When the reaction Ge-S + H2 → Ge-H + H-S of one molecule with one Ge-S bond in amorphous phase of GeS₂ (min. found across such bonds) is calculated with r²SCAN+rVV10 (remark: barely checked against measurements; a learned potential made the glass; probably about 0.2 eV too low, to judge by coupled cluster on molecules; a higher saddle may lie on the way), the transition-state energy (relative to the free gas and the empty glass) is 0.58 eV.
When the reaction La-O + NH3 → La-NH2 + H-O of one molecule with one La-O bond in amorphous phase of La₂Hf₂O₇ (single representative site, r(La–O) = 2.57 Å, 6 O on the attacked La, 4 La on the leaving O, angles to the bond 97°/98°/146°) is calculated with PBE0-D3(BJ) on r²SCAN+rVV10 geometries (remark: barely checked against measurements; a learned potential made the glass; other bonds change too; probably about 0.2 eV too low, to judge by coupled cluster on molecules; the search is unsure in glasses with a metal; the attacked bond doesn't fully break; a higher saddle may lie on the way), the transition-state energy (relative to the free gas and the empty glass) is 1.60 eV.
We ran r²SCAN on r²SCAN+rVV10 geometries on the reaction In-O + NH3 → In-NH2 + H-O of one molecule with one In-O bond in amorphous phase of In₂O₃ (single representative site, r(In–O) = 2.15 Å, 5 O on the attacked In, 4 In on the leaving O, angles to the bond 99°/102°/107°) (remark: barely checked against measurements; a learned potential made the glass; other bonds change too; probably about 0.2 eV too low, to judge by coupled cluster on molecules; the search is unsure in glasses with a metal; the attacked bond doesn't fully break) and found that its transition-state energy (relative to the free gas and the empty glass) is 2.72 eV.
When the reaction Mg-O + NH3 → Mg-NH2 + H-O of one molecule with one Mg-O bond in amorphous phase of MgSiO₃ (at a representative 1.96 Å Mg–O bond, with the attacked Mg coordinated by 4 O, and the leaving O by 1 Si and 3 Mg at 90°, 95° and 156° to that bond) is calculated with r²SCAN on r²SCAN+rVV10 geometries (remark: barely checked against measurements; a learned potential made the glass; other bonds change too; probably about 0.2 eV too low, to judge by coupled cluster on molecules; the search is unsure in glasses with a metal; the attacked bond doesn't fully break), the transition-state energy (relative to the free gas and the empty glass) is 2.39 eV and the activation barrier (from the molecule's lowest state beside the bond) is 1.39 eV.
We ran r²SCAN on r²SCAN+rVV10 geometries on the reaction Hf-O + H2S → Hf-SH + H-O of one molecule with one Hf-O bond in amorphous HfSiO4 (at one 2.07 Å bond picked as typical, with the attacked Hf bonded to 6 O, and the leaving O to 1 Si and 2 Hf at angles of 100° and 141° to the bond) (remark: barely checked against measurements; a learned potential made the glass; probably about 0.2 eV too low, to judge by coupled cluster on molecules; the search is unsure in glasses with a metal; the attacked bond doesn't fully break) and found that its transition-state energy (relative to the free gas and the empty glass) is 2.20 eV and its activation barrier (from the molecule's lowest state beside the bond) is 0.63 eV.
We ran r²SCAN+rVV10 on the reaction La-O + CH3OH → La-OCH3 + H-O of one molecule with one La-O bond in amorphous phase of LaAlO₃ (at one representative 2.33 Å La–O bond, attacked La coordinated by 7 O, leaving O by 1 Al and 2 La at 98° and 131° to that bond) (remark: barely checked against measurements; a learned potential made the glass; other bonds change too; probably about 0.2 eV too low, to judge by coupled cluster on molecules; the search is unsure in glasses with a metal; the attacked bond doesn't fully break; includes a lasting rearrangement of the glass; a higher saddle may lie on the way) and found that its transition-state energy (relative to the free gas and the empty glass) is 1.81 eV.
We ran r²SCAN on r²SCAN+rVV10 geometries on the reaction Ge-Ge + HF → Ge-F + H-Ge of one molecule with one Ge-Ge bond in amorphous phase of GeSe (min. found across such bonds) (remark: barely checked against measurements; a learned potential made the glass; probably about 0.2 eV too low, to judge by coupled cluster on molecules) and found that its transition-state energy (relative to the free gas and the empty glass) is 0.71 eV.
We ran r²SCAN on r²SCAN+rVV10 geometries on the reaction Si-OH + CH3OH → Si-OCH3 + H2O of one molecule with one Si-OH bond in non-crystalline SiO₂ with 1 mol of OH per 6 mol of Si (simulation cell Si₃₆O₇₅H₆) (attack at Si with 4 O nearest neighbors, breaking a typical 1.61 Å bond to O, which has 1 H and 1 Si as neighbors and a bond angle of 122°) (remark: barely checked against measurements; the glass is a bond-switching model; probably about 0.2 eV too low, to judge by coupled cluster on molecules; the highest of 2 saddles) and found that its transition-state energy (relative to the free gas and the empty glass) is 1.42 eV and its activation barrier (from the molecule's lowest state beside the bond) is 1.21 eV.
When the etch step (*Si)GeCl3 + Cl(g) → *Si• + GeCl4(g) (Cl• breaking the last Ge-Si back bond, from the Ge side) on Si(111) whose top-layer Si atoms each carry one H (surface unit cell of 1.15 nm²) is calculated with HSE06-D3(BJ)//r²SCAN+rVV10 (remark: this method missed its lab check on barriers; its electronic state is in doubt; semilocal DFT tends to lower or remove radicals' barriers; without the halogen atom's spin-orbit coupling), the transition-state energy (relative to the separated reactants) is 0.21 eV.
We ran rev-vdW-DF2 on r²SCAN+rVV10 geometries on the reaction Si-N + CH3OH → Si-OCH3 + H-N of one molecule with one Si-N bond in amorphous phase of Si₂N₂O (one typical 1.75 Å Si–N bond, bonded neighbours: 1 O and 3 N for the target Si, 3 Si for the outgoing N, whose back-bonds lie at 87° and 134° to the bond) (remark: barely checked against measurements; a learned potential made the glass; other bonds change too; probably about 0.2 eV too low, to judge by coupled cluster on molecules; the attacked bond doesn't fully break) and found that its transition-state energy (relative to the free gas and the empty glass) is 2.77 eV.
We ran r²SCAN+rVV10 on the reaction Ge-Se + NH3 → Ge-NH2 + H-Se of one molecule with one Ge-Se bond in amorphous phase of GeSe₂ (one representative site, d(Ge–Se) = 2.38 Å, ∠Ge–Se–Ge = 80°, attacked Ge bound to 4 Se, leaving Se to 2 Ge) (remark: barely checked against measurements; a learned potential made the glass; probably about 0.2 eV too low, to judge by coupled cluster on molecules; a higher saddle may lie on the way) and found that its transition-state energy (relative to the free gas and the empty glass) is 0.99 eV and its activation barrier (from the molecule's lowest state beside the bond) is 1.50 eV.
We ran rev-vdW-DF2 on r²SCAN+rVV10 geometries on the reaction Si-O + HBr → Si-Br + H-O of one molecule with one Si-O bond in fluorosilicate glass (SiOF) with 7 atomic percent fluorine (model composition Si₃₆F₈O₆₈) (scissile bond of 1.63 Å chosen to give a low-energy product, attacked Si center 4-fold coordinated by O, departing O 2-fold by Si with a bond angle of 128°) (remark: barely checked against measurements; the glass is a bond-switching model; probably about 0.2 eV too low, to judge by coupled cluster on molecules; the highest of 2 saddles) and found that its transition-state energy (relative to the free gas and the empty glass) is 2.45 eV and its activation barrier (from the molecule's lowest state beside the bond) is 2.21 eV.
We ran r²SCAN on r²SCAN+rVV10 geometries on the reaction Si-O + H2 → Si-H + H-O of one molecule with one Si-O bond in amorphous SiO2 of low density (at one 1.64 Å bond picked for a low product, with the attacked Si bonded to 4 O, and the leaving O to 2 Si at an angle of 134° to the bond) (remark: barely checked against measurements; the glass is a bond-switching model; probably about 0.2 eV too low, to judge by coupled cluster on molecules) and found that its transition-state energy (relative to the free gas and the empty glass) is 2.38 eV and its activation barrier (from the molecule's lowest state beside the bond) is 2.42 eV.
We ran RPBE//r²SCAN+rVV10 on the ligand transfer F* + TiBr4 → Br* + TiFBr3, which hands Br to a top Zn atom (originally bonded to 4 F and 1 O) on fluorinated wurtzite ZnO(101̄0) with 11.9 F/nm² (surface unit cell of 1.34 nm²) (remark: r2SCAN+rVV10 missed its lab check on barriers; a higher saddle may lie on the way; a lower path may exist; the barrier may be largely the molecule's release from another site; the surface is metastable, as it has a lower form) and found that its transition-state energy (relative to the separated reactants) is 0.58 eV and its reverse barrier (from the adsorbed products) is 0.58 eV.
We ran r²SCAN+rVV10 on the reaction Si-H + HBr → Si-Br + H2 of one molecule with one Si-H bond in Si₅₂N₅₆H₁₆ model of Si-rich a-SiN:H with 13% hydrogen content (one site selected for low TS energy, d(Si–H) = 1.48 Å, attacked Si with 1 H and 3 N neighbors, leaving H with 1 Si) (remark: barely checked against measurements; the glass is a bond-switching model; probably about 0.2 eV too low, to judge by coupled cluster on molecules) and found that its transition-state energy (relative to the free gas and the empty glass) is 0.62 eV and its activation barrier (from the molecule's lowest state beside the bond) is 1.04 eV.
We ran RPBE//r²SCAN+rVV10 on the etch step (*N)3Si(NH2) + HF(g) + NH3(g) → (*N)3SiF + NH3(g) + NH3(g) (HF replacing NH2, with NH3 as the proton's relay) on a-Si₃N₄ with 4.3 NH₂/nm² and 4.3 NH/nm² (Si site, reactant r(Si-N) = 1.73, 1.73, 1.79, 1.79 Å, rupture of the 1.73 Å bond, A_cell = 1.16 nm²) (remark: r2SCAN+rVV10 missed its lab check on barriers; its edge-sharing tetrahedra may be unusually reactive; one patch of a glass that a learned potential made; one site of one small amorphous model; the surface is metastable, as it has a lower form) and found that its transition-state energy (relative to the separated reactants) is 0.37 eV and its reverse barrier (from the adsorbed products) is 1.58 eV.
We ran r²SCAN+rVV10 on the reaction Si-N + HCl → Si-Cl + H-N of one molecule with one Si-N bond in amorphous phase of Si₄O₅N₂ (one site chosen for a low-lying TS, d(Si–N) = 1.62 Å, ∠Si–N–Si = 142°, 4 N on the attacked Si, 2 Si on the leaving N) (remark: barely checked against measurements; a learned potential made the glass; probably about 0.2 eV too low, to judge by coupled cluster on molecules; the attacked bond doesn't fully break) and found that its transition-state energy (relative to the free gas and the empty glass) is -0.41 eV.
When the reaction Si-CH3 + H2S → Si-SH + CH4 of one molecule with one Si-CH3 bond in a-SiC:H with 42 at.% H (modeled as Si₄₀C₄₄H₆₀) (at a representative 1.89 Å Si–C bond, with the attacked Si coordinated by 4 C, and the leaving C by 3 H and 1 Si at 111°, 111° and 112° to that bond) is calculated with r²SCAN+rVV10 (remark: barely checked against measurements; the glass is a bond-switching model; probably about 0.2 eV too low, to judge by coupled cluster on molecules), the transition-state energy (relative to the free gas and the empty glass) is 2.47 eV and the activation barrier (from the molecule's lowest state beside the bond) is 1.65 eV.
We ran PBE0-D3(BJ) on r²SCAN+rVV10 geometries on the reaction Sn-O + CH3OH → Sn-OCH3 + H-O of one molecule with one Sn-O bond in amorphous phase of SnO₂ (at one 2.09 Å bond selected for low product energy, attacked Sn coordinated by 6 O, leaving O by 3 Sn, Sn–O–Sn angles of 106° and 124° to the breaking bond) (remark: barely checked against measurements; a learned potential made the glass; probably about 0.2 eV too low, to judge by coupled cluster on molecules; the search is unsure in glasses with a metal; a higher saddle may lie on the way) and found that its transition-state energy (relative to the free gas and the empty glass) is 1.62 eV.
When the reaction Nb-O + CH3OH → Nb-OCH3 + H-O of one molecule with one Nb-O bond in amorphous phase of Nb₂O₅ (for one 3.39 Å Nb–O bond chosen for its low-energy transition state, attacked Nb coordinated by 5 O, leaving O by 2 Nb, Nb–O–Nb angles 113° and 134° to that bond) is calculated with rev-vdW-DF2 on r²SCAN+rVV10 geometries (remark: barely checked against measurements; a learned potential made the glass; other bonds change too; probably about 0.2 eV too low, to judge by coupled cluster on molecules; the search is unsure in glasses with a metal; the attacked bond doesn't fully break; counted from a lower form of the glass), the transition-state energy (relative to the free gas and the empty glass) is -0.28 eV.
When the reaction Al-O + H2 → Al-H + H-O of one molecule with one Al-O bond in amorphous phase of Zr₂Al₂O₇ (at one 1.86 Å bond of the attacked AlO5 unit, selected for low transition-state energy, the leaving O bound to 2 Al and 2 Zr at 90°, 132° and 140° from the bond) is calculated with r²SCAN on r²SCAN+rVV10 geometries (remark: barely checked against measurements; a learned potential made the glass; probably about 0.2 eV too low, to judge by coupled cluster on molecules; the search is unsure in glasses with a metal), the transition-state energy (relative to the free gas and the empty glass) is 1.38 eV and the activation barrier (from the molecule's lowest state beside the bond) is 0.33 eV.
We ran rev-vdW-DF2//r²SCAN+rVV10 on the reaction NH3(g) → NH2* + H* (dissociative adsorption; NH2 goes to the Ga atom and H to the N atom) at two bonded surface atoms (bare Ga and bare N) on clean GaN(10-10), with one Si atom in the nearest like top site that isn't bonded to the site (1.32 nm² cell) (remark: r2SCAN+rVV10 missed its lab check on barriers) and found that its transition-state energy (relative to the separated reactants) is -0.73 eV and its reverse barrier is 1.18 eV.
When the reaction Si-C + H2S → Si-SH + H-C of one molecule with one Si-C bond in amorphous SiOCN network in which 11% of the atoms are hydrogen (simulation cell Si₄₀O₄₀N₁₈C₁₀H₁₄) (mean value for 3 representative bonds) is calculated with rev-vdW-DF2 on r²SCAN+rVV10 geometries (remark: barely checked against measurements; the glass is a bond-switching model; probably about 0.2 eV too low, to judge by coupled cluster on molecules; many such bonds gave no path), the transition-state energy (relative to the free gas and the empty glass) is 2.49 eV and the activation barrier (from the molecule's lowest state beside the bond) is 2.65 eV.
We ran r²SCAN+rVV10 on the reaction La-O + H2S → La-SH + H-O of one molecule with one La-O bond in amorphous phase of La₂Si₂O₇ (min. found across such bonds) (remark: barely checked against measurements; a learned potential made the glass; probably about 0.2 eV too low, to judge by coupled cluster on molecules; the search is unsure in glasses with a metal; the molecule may have easier ways to react; the attacked bond doesn't fully break) and found that its transition-state energy (relative to the free gas and the empty glass) is -0.48 eV.
When the reaction In-O + NH3 → In-NH2 + H-O of one molecule with one In-O bond in amorphous phase of InGaZnO₄ (mean value for 3 representative bonds) is calculated with r²SCAN+rVV10 (remark: barely checked against measurements; a learned potential made the glass; probably about 0.2 eV too low, to judge by coupled cluster on molecules; the search is unsure in glasses with a metal; at some sites the attacked bond doesn't fully break), the transition-state energy (relative to the free gas and the empty glass) is 2.08 eV.
We ran r²SCAN+rVV10 on the reaction Si-O + H2S → Si-SH + H-O of one molecule with one Si-O bond in Si₂₂C₂₂O₃₃H₆₆ supercell representing low-k OSG (SiCOH) with one terminal methyl per Si (attack at the Si of one SiO3C1 unit, 1.63 Å bond taken as typical, leaving O shared by 2 Si with a bridging angle of 133°) (remark: barely checked against measurements; the glass is a bond-switching model; probably about 0.2 eV too low, to judge by coupled cluster on molecules) and found that its transition-state energy (relative to the free gas and the empty glass) is 1.71 eV and its activation barrier (from the molecule's lowest state beside the bond) is 1.74 eV.
We ran r²SCAN on r²SCAN+rVV10 geometries on the reaction Si-H + HBr → Si-Br + H2 of one molecule with one Si-H bond in a-SiCN:H with 21 at.% H (modeled as Si₄₆N₃₂C₂₆H₂₈) (one representative site, reacting bond 1.5 Å, attacked Si coordinated by H (1.50 Å) and 3 C (1.82, 1.84, 1.88 Å), leaving H by 1 Si) (remark: barely checked against measurements; the glass is a bond-switching model; other bonds change too; this glass's gap and easiest reactions may be those of defects; probably about 0.2 eV too low, to judge by coupled cluster on molecules) and found that its transition-state energy (relative to the free gas and the empty glass) is 1.85 eV and its activation barrier (from the molecule's lowest state beside the bond) is 0.41 eV.
We ran r²SCAN on r²SCAN+rVV10 geometries on the reaction As-Se + HF → As-F + H-Se of one molecule with one As-Se bond in amorphous As2Se3 (at one 2.4 Å bond picked as typical, with the attacked As bonded to 3 Se, and the leaving Se to 2 As at an angle of 106° to the bond) (remark: barely checked against measurements; a learned potential made the glass; probably about 0.2 eV too low, to judge by coupled cluster on molecules; the highest of 2 saddles; a higher saddle may lie on the way) and found that its transition-state energy (relative to the free gas and the empty glass) is 1.10 eV and its activation barrier (from the molecule's lowest state beside the bond) is 1.29 eV.
We ran r²SCAN on r²SCAN+rVV10 geometries on the reaction Si-O + HCl → Si-Cl + H-O of one molecule with one Si-O bond in borosilicate glass with four B to 15 Si (modelled as Si30B8O72) (lowest found in a search over such bonds) (remark: barely checked against measurements; the glass is a bond-switching model; probably about 0.2 eV too low, to judge by coupled cluster on molecules) and found that its transition-state energy (relative to the free gas and the empty glass) is 1.01 eV.
When the reaction O-H* + Mn(EtCp)2 → O-Mn(EtCp)* + EtCpH (first ligand exchange) on hydroxylated (1̄11) surface of monoclinic HfO₂, bearing 2.3 terminal and 2.3 bridging OH groups per square nanometre (surface cell area 1.31 nm²) is calculated with ωB97M-V//r²SCAN+rVV10 (remark: r2SCAN+rVV10 missed its lab check on barriers; a lower path may exist; crowded by its periodic images; the gas's spin state is unsure), the transition-state energy (relative to the separated reactants) is -0.98 eV.
We ran r²SCAN on r²SCAN+rVV10 geometries on the reaction Al-O + H2 → Al-H + H-O of one molecule with one Al-O bond in amorphous phase of Al₂SiO₅ (single representative site, r(Al–O) = 1.87 Å, 5 O on the attacked Al, 4 Al on the leaving O, angles to the bond 84°/123°/138°) (remark: barely checked against measurements; a learned potential made the glass; probably about 0.2 eV too low, to judge by coupled cluster on molecules; the search is unsure in glasses with a metal) and found that its transition-state energy (relative to the free gas and the empty glass) is 2.91 eV and its activation barrier (from the molecule's lowest state beside the bond) is 2.56 eV.
When the reaction Si-N + H2 → Si-H + H-N of one molecule with one Si-N bond in amorphous Hf2Si2O5N2 (at one 1.71 Å bond picked for a low transition state, with the attacked Si bonded to 2 O and 2 N, and the leaving N to 1 Si and 3 Hf at angles of 84°, 123° and 134° to the bond) is calculated with r²SCAN+rVV10 (remark: barely checked against measurements; a learned potential made the glass; other bonds change too; probably about 0.2 eV too low, to judge by coupled cluster on molecules; the search is unsure in glasses with a metal; the attacked bond doesn't fully break; a higher saddle may lie on the way), the transition-state energy (relative to the free gas and the empty glass) is 1.34 eV and the activation barrier (from the molecule's lowest state beside the bond) is 1.27 eV.